a tetragonal Cs2PdH4(100) slab (space group P42/mnm) (film 9.2 angstroms in thickness) was studied in MACE-MPA-0 (machine-learned potential), where its surface energy equals 0.27 J/m2.